First-principles data

Formula	Case	Method	Remark	Energy of molecular adsorption, with negative values meaning bound [eV]
amorphous SiO2 with 4.1 OH per nm²	HfCl4 adsorbed on a full inhibitor layer of (3-aminopropyl)triethoxysilane (bound by APTES + H* → SiC7H18NO2* + C2H6O; 1.4 per nm²), less one molecule per cell,, 1.45 nm² cell	HSE06-D3(BJ)//r²SCAN+rVV10	not checked against measurements; one patch of a glass that a learned potential made; the slab has a lower form	-1.83
amorphous Si₃N₄ with 4.3 NH₂ and 4.3 NH per 100 Å² of surface	trihydrido(trimethylamine)aluminium adsorbed, 1.16 nm² cell	HSE06-D3(BJ)//r²SCAN+rVV10	not checked against measurements; one patch of a glass that a learned potential made; the slab has a lower form	-1.21